normal Ge–Ge bond carrying 2 additional F atoms close to the interface of Ge(001) with nitrided GeO₂, 1.1 Å deep in Ge, measured from interface 2 / HSE06 (remark: one site in one model) / net spin moment (charge state -2): 0.00 μB
monoclinic HfO2 [P21/c], Al on Hf's site next to Sn on Hf's site, charge 0, spin 1/2, about C1 symmetry, nucleus: O with 3 Hf at 2.03 to 2.16 Å, 2.92 Å from the atom with the most spin / HSE06 (remark: a lower, rearranged state exists) / net p spin on the atom (in its PAW sphere): 0.023 electrons
amorphous mixed oxide of indium, gallium and zinc in the atomic proportions 3:2:1, O atom (neighbours Ga at 2.03 Å (which has 4 O), Zn at 2.03 Å (4 O), In at 2.13 Å (4 O), In at 2.20 Å (6 O); 2.61 Å from the defect) at an O vacancy with one H 3.1 Å away (charge 0; as H on metal; the missing O was bonded to 2 In and 2 Ga; the metals nearest to the vacant site are Zn at 2.2 Å, In at 2.2 Å, In at 2.3 Å, In at 2.5 Å and Ga at 3.6 Å) / r2SCAN (remark: not checked against measurements; a learned potential made the glass; it may ionize in a larger cell; this form is never the stable one in HSE06) / isotropic ¹⁷O hyperfine coupling: -48.6 MHz / principal ¹⁷O hyperfine value (smallest in size): -40.3 MHz / principal ¹⁷O hyperfine value (middle in size): -40.5 MHz / principal ¹⁷O hyperfine value (largest in size): -64.8 MHz
Mo₃Si-on-Mo₃Si(110) thermal ALD (Si-terminated starting surface, MoO₂Br₂ pulse, then SiHCl₃ pulse, then H₂ pulse), doses: 10 Pa for 2 s then 100 Pa for 10 s then 100 Pa for 10 s, with 5 s purges / a mean-field microkinetic model on optB88-vdW//rev-vdW-DF2 (worse than guessing on published processes) (remark: this model missed its lab check; some by-products' volatility is assumed; saturation is unsure, as dense layers rebuild the surface; no growth of Mo3Si, with solid SiO2 favoured; that may be false, as this functional puts deposition too far uphill) / net Si growth per cycle (200 °C): 0.024 atoms/nm²
β-Si₃N₄ (0001) with surface densities of 6.0 F and 6.0 NH per square nanometre, one impact of a neutral 25 eV Ar atom, normal-incidence trajectory, lateral offset 0.15 Å from H (0.7 Å above top) and 0.52 Å from N (0.2 Å below top), T = 0 K / PBEsol on r2SCAN geometries (remark: not checked against measurements; the slab is thin for this impact; one trajectory, not a mean) / lasting energy change (of the relaxed slab and whatever left it, at rest, over the untouched slab and the free projectile): 1.89 eV
amorphous InZnO_x (In/Zn = 1/5), Zn atom (bonded to 4 O; 3.75 Å from the defect) at an O vacancy (charge +2; the missing O was bonded to 4 Zn; nearest metals Zn at 2.2 Å, Zn at 2.2 Å, Zn at 2.3 Å, Zn at 2.6 Å and In at 2.9 Å) / HSE06 on r2SCAN geometries (remark: such values missed their lab check; a learned potential made the glass) / quadrupole coupling C_Q of ⁶⁷Zn: 18.9 MHz
Ru(CH₂CHCHCH₂)(CO)₂ + GeH₄ → RuH(CH₂CHCHCH₂)(GeH₃)(CO)₂ (gas phase, oxidative addition) / ωB97M-V on a saddle from the learned potential OrbMol-v2 (remark: not checked against measurements; DFT didn't confirm this saddle) / transition-state electronic energy relative to the separated reactants (singlet path): 44.9 kJ/mol
GaN:Zn,W (12.5 and 4.17 cat%, respectively), layered hexagonal structure with the layers fixed flat, zero stress, one Ga₄₀Zn₆W₂N₄₈ special quasirandom structure (SQS) / HSE06 on r2SCAN+rVV10 geometries (remark: this method missed its lab check) / calculated band gap (counting any defect levels): 2.17 eV
InP (110) surface, otherwise clean, reaction CH3* + H* → CH4(g) (recombinative desorption) at two bonded surface atoms (In-CH3 and P-H), 1.47 nm² surface cell / transition-state theory on ωB97M-V//r2SCAN+rVV10 (remark: r2SCAN+rVV10 missed its lab check on barriers; a higher saddle may lie on the way) / log10 of the rate constant of crossing the barrier in s⁻¹ (400 °C): -1.8 / log10 of the rate constant of crossing the barrier in s⁻¹ (550 °C): 0.9 / log10 of the rate constant of crossing the barrier in s⁻¹ (700 °C): 2.8
amorphous GaZnO_x (Ga/Zn = 1/1), Ga atom (bonded to 4 O; 2.82 Å from the defect) at an O vacancy holding one H (charge +1; as H on metal; the missing O was bonded to 2 Ga and 1 Zn; nearest metals Ga at 1.8 Å, Zn at 2.0 Å, Ga at 2.8 Å, Ga at 3.5 Å and Ga at 3.6 Å) / LAK on r2SCAN geometries (remark: such values missed their lab check; a learned potential made the glass) / quadrupole coupling C_Q of ⁷¹Ga: 25.2 MHz
amorphous mixed oxide of indium, gallium and zinc in the atomic proportions 2:3:1, O atom (bonded to 2 In and 2 Zn; to 2 In and 1 Zn without the defect; 3.50 Å from the defect) at interstitial H (charge -1; as a hydroxyl; nearest metals Zn at 2.3 Å, Zn at 2.4 Å, In at 2.6 Å, Ga at 2.6 Å and Ga at 2.7 Å) / r2SCAN (remark: not checked against measurements; a learned potential made the glass; metals trap two of the electrons, and in HSE06 such forms are almost never as stable as charge +1; includes a lasting rearrangement of the glass; without the cell's charged background, about 0.2 eV higher per unit of positive charge; with the core hole its sign may differ) / initial-state O 1s binding-energy shift (relative to its element's mean in the defect-free film): -0.15 eV / initial-state O 1s binding-energy shift (relative to the same atom without the defect): -0.02 eV
gaseous Ni(NH2)2 / PW6B95-D3(BJ)//ωB97X-D3(BJ) (remark: the singlet is spin-contaminated, so the true gap may be twice this) / energy of the singlet relative to the triplet: 26.3 kJ/mol
Ge-Si bond oxidation in an aqueous medium with H₂SO₅ as the oxidizing agent (SiGe represented by a GeH(SiH₃)(OH)-SiH₃ cluster), concerted oxidation pathway, 3 extra explicit waters, 1 mol L⁻¹ pre-associated etchant / B3LYP-D4/C-PCM (remark: this method missed its lab check; ωB97M-V's barriers for Ge and SiGe are far above those from measured etch rates) / Gibbs energy rise at 25 °C (between the two points that set ωB97M-V's barrier): 66.3 kJ/mol
reaction Ni(CH2CHCH2)Cp(g) + 8 H2O2(g) → Ni(s) + 8 CO2(g) + 13 H2(g) / CCSD(T) with measured sublimation enthalpies / reaction enthalpy at 298 K: -23.23 eV
(0001) surface of ruthenium with every fcc hollow occupied by one hydrogen atom, O atom (in a molecule with no bond to the surface; bonded to C) of intact adsorbed benzaldehyde, surface concentration Γ = 0.99 nm⁻² / r2SCAN on r2SCAN+rVV10 geometries / Bader charge of O (ground state): -1.15 e
monoclinic ZrO₂, N_O–Al_Zr pair, charge -1, spin 1/2, on the O site with 3 Zr at a mean 2.09 Å, about C1 symmetry, nucleus: O with 3 Zr at 2.04 to 2.17 Å, 2.98 Å from the atom with the most spin / HSE06 (remark: this charge is never the stable one) / net p spin on the atom (in its PAW sphere): 0.017 electrons
Ge-I, Na_Ge, charge state -3, Na relaxed off-center, resembling an interstitial–vacancy pair, free-carrier scattering neglected / r2SCAN + T-matrix and Boltzmann transport (remark: this method missed its lab check on dopants that give free carriers; rough, as an atom is too loosely held to be harmonic) / lattice thermal conductivity at 300 K (1e17 defects/cm³): 60.2 W/(m K) / lattice thermal conductivity at 300 K (1e18 defects/cm³): 58.4 W/(m K) / lattice thermal conductivity at 300 K (1e19 defects/cm³): 47.9 W/(m K) / lattice thermal conductivity at 300 K (1e20 defects/cm³): 24.1 W/(m K)
α-GaN, Liᵢ–Fe_Ga pair, charge +1, spin 5/2, about Cs symmetry, nucleus: Ga with 4 N at 1.94 to 1.95 Å, 3.19 Å from the atom with the most spin, mean of 2 alike, the lower in isotropic coupling's size of 2 such / DD-PBE0 on HSE06 geometries (remark: the isotropic part lacks core polarization) / isotropic ⁶⁹Ga hyperfine coupling a: 6.70 MHz / axial ⁶⁹Ga hyperfine coupling b (A∥ = a + 2b): 1.08 MHz
Al-O bond breaking by HF₂⁻(aq) in Al₂O₃ modeled as an AlCl₂(H₂O)-OAl(OH)₂(H₂O) cluster, 3 additional explicit water molecules, 1 M etchant, pathway in which the metal first binds the incoming group / r2SCAN-D4/SMD//B3LYP-D4 (remark: this method missed its lab check; includes the metal's uptake of water; the metal may hold too few waters; forms with a further bridge, which can be much lower, were left out) / Gibbs energy of the product complex relative to the separated reactants (25 °C): -73.1 kJ/mol
Rh(hfac)(CO)2 adsorbed on Rh(211) precovered with 5.6 Al per nm², 1.78 nm² cell, hfac: hexafluoroacetylacetonate / RPBE//rev-vdW-DF2 (remark: the same calculation in rev-vdW-DF2 missed its lab check on clean surfaces; it may split as it lands; it binds differently on the clean surface) / change in adsorption energy from the clean surface (positive if weaker): -1.42 eV
bixbyite In₂O₃, W_In–Mg_In pair, +2 charge state, at the In site coordinated by 6 O (2.18 Å) and the one coordinated by 6 O (2.13–2.23 Å) / r2SCAN (remark: such values missed their lab check) / initial-state O 1s binding-energy shift from the perfect crystal (one atom 3.0 Å from the defect's centre): 1.55 eV / initial-state O 1s binding-energy shift from the perfect crystal (mean over 2 atoms 3.5 Å from the defect's centre, the lower in value of 2 sorts there): 0.04 eV / initial-state O 1s binding-energy shift from the perfect crystal (one atom 3.5 Å from the defect's centre, the higher in value of 2 sorts there): 1.49 eV
F2 adsorbed on bare AlN(10-10), coverage 1.08 per nm², reacted: split into 2 × F (on Al), 1 F-F bond opened / rev-vdW-DF2//r2SCAN+rVV10 (remark: not checked against measurements) / reactive adsorption energy from the gas (negative if exothermic): -6.65 eV
TiN(111), with a full layer of NH in the places of the next N, reaction N-TiBr3* + NH3 → N-TiBr2(NH2)* + HBr (co-reactant's ligand exchange; following N-H* + TiBr4 → N-TiBr3* + HBr; the grafted Ti is bonded to one N and two NH of the surface), 0.93 nm² surface cell / rev-vdW-DF2//r2SCAN+rVV10 (remark: r2SCAN+rVV10 missed its lab check on barriers; a higher saddle may lie on the way; a lower path may exist) / activation barrier (from the adsorbed state): 1.68 eV / transition-state energy (relative to the separated reactants): 1.01 eV / reverse barrier (from the adsorbed products): 0.08 eV / overall barrier (largest rise from any state to a later one, desorption included): 1.83 eV
Si(100)-(2×1), with one H on each dimer atom, etch step (*Si)2(*SiH)Si• + SF4(g) → (*Si)2(*SiH)SiF + SF3(g) (the dangling bond taking F from SF4), 1.18 nm² cell / r2SCAN+rVV10 (remark: not checked against measurements; a structure isn't fully relaxed) / reaction energy (from the separated reactants to the separated products): -1.74 eV / desorption energy of the gaseous product: 0.24 eV
Si (Fd-3m) with Zn on 3.12% of the Si sites (1.5×10²¹ cm⁻³), periodic array of neutral dopants, at the undoped r2SCAN lattice, no spin-orbit coupling / LAK on r2SCAN geometries (remark: not checked against measurements) / shift of the valence band edge on doping (aligned at the host's cores): 0.488 eV / spectral weight kept by the valence band edge: 75 % / share of the valence band edge on Zn: 12 % / shift of the conduction band edge on doping (aligned at the host's cores): 0.177 eV / spectral weight kept by the conduction band edge: 97 % / share of the conduction band edge on Zn: 2.4 %
reaction SiH₂I₂* → SiHI₂* + H* on Ni-terminated δ-Ni₂Si(100) (axes b < a < c) precovered with 2.9 PF₃ per nm², surface cell area 1.05 nm² / RPBE//rev-vdW-DF2 (remark: the layer rearranges into a higher form than its reference, and a lower one may exist; a pose with a barely broken bond is lower; an adsorbate has partly split; an adsorbed state may be short-lived; it may split as it lands; the top lies below the separated reactants or products) / activation barrier from the adsorbed reactant: -0.26 eV
diamond (C), Os_C, charge -1, spin 1/2, about C3v symmetry, nucleus: Os with 12 C at 1.82 to 2.59 Å, part of the defect and with the most spin / r2SCAN on HSE06 geometries / net spin on the atom (in its Voronoi cell): 0.229 electrons
rhombohedral LaAlO₃, N_O, N↑ − N↓ equivalent to 1 μB at q = +2 and 2 μB at q = +1, higher-lying local minimum at q = +1 / HISS (remark: one charge is never the lowest (negative U); this method missed its lab check) / transition level above valence band (+2/+1): 5.29 eV / transition level below conduction band (+2/+1): 0.87 eV
amorphous mixed oxide of indium, gallium and zinc in the atomic proportions 10:1:1, Ga atom (bonded to 4 O; 3.66 Å from the defect) at an O vacancy holding two H (charge 0; as two H on metals; the missing O was bonded to 3 In and 1 Ga; nearest metals Ga at 1.8 Å, In at 2.3 Å, In at 2.4 Å, In at 2.5 Å and In at 3.6 Å) / HSE06 on r2SCAN geometries (remark: such values missed their lab check; a learned potential made the glass; includes a lasting rearrangement of the glass) / quadrupole coupling C_Q of ⁷¹Ga: 13.2 MHz
SiFI3 adsorbed on Co/Si-terminated CoSi2(110) / rev-vdW-DF2 (remark: this method missed its lab check on binding energies) / harmonic free energy of adsorption at 10 Pa (200 °C): 0.31 eV / harmonic free energy of adsorption at 10 Pa (300 °C): 0.57 eV / harmonic free energy of adsorption at 10 Pa (400 °C): 0.84 eV
SiHCl₃(ads) on (Co,Si)-terminated CoSi(100) with Cl preadsorbed at 8.5 nm⁻², surface cell area 1.17 nm² / r2SCAN+rVV10//rev-vdW-DF2 (remark: the same calculation in rev-vdW-DF2 missed its lab check on clean surfaces; the surface itself rearranges; the slab's lower magnetic state isn't used) / adsorption energy (negative if bound): -0.37 eV
clean (100) facet of the cubic polymorph of TaN (distorted structure), C atom (in C3H9Si; bonded to 3 H and Si; one of 3 alike) of reacted SiMe3(OMe) (split into C3H9Si (on N) and CH3O (on Ta)), surface concentration Γ = 0.65 nm⁻² / RPBE ΔSCF on r2SCAN+rVV10 geometries (remark: its lab check passed, but had no case like this; the thin slab distorts; the surface is metastable, as it has a lower form; the slab is probably too thin, so it may be 0.4 eV off; other products may be lower) / core-level C 1s binding energy (from the Fermi level, calibrated to one measured line): 285.06 eV